Calculated properties

Compound & Space group & Case & Functional & Remark & Result \\
\hline
Mn$_2$CoAl & F$\bar{4}$3m, #216 & Sb$_{\mathrm{Al}}$ defect, x_Sb = 25% & PBEsol+SOC & doubtful: the moment doesn't fit the electron count, so bands are partly filled on this k-mesh & total spin magnetic moment of the cell 28.65 μB; maximum local spin moment 3.143 μB; largest orbital moment magnitude on any atom 0.064 μB \\
Li$_4$CuNCl$_2$ & Immm, #71 & (100) facet, 3.6 Å slab & r2SCAN+D3(BJ) & - & theoretical electronic band gap 1.9 eV \\
Ca3PdAl3Ge2 & P31m & Ga substituting for Ge, 1 in 6 & PBEsol & - & D(E) averaged from about 0.4 eV below to about 0.4 eV above E$_F$ 0.412 states/eV per atom \\
TiAu$_4$ & I4/m, #87 & (101) facet, 10.1 Å slab & SOGGA & - & D(E) averaged from about 0.2 eV below to about 0.2 eV above E$_F$ 0.613 states/eV per atom \\